Calculated properties

At the r²SCAN+rVV10 level, a neutral Ga atom on Si's site in clean Si(001)-(2×1) under −3.0% biaxial strain (2.22 nm² cell) (remark: this method missed its lab check; may include the trapping of the dopant's carrier) shows an E(top layer) − E(layer 9) of -1.02 eV, an E_seg, 9th → 2nd layer (negative if favorable) of -0.44 eV, an E(layer 3, between dimer rows) − E(layer 9) of -0.23 eV, a ΔE(9→3) under a dimer row, negative when favorable of -0.48 eV, an energy of the atom in the fourth layer between the dimer rows relative to the ninth layer of -0.15 eV and an E_seg(9→4), site below a dimer row, negative = favourable of -0.11 eV.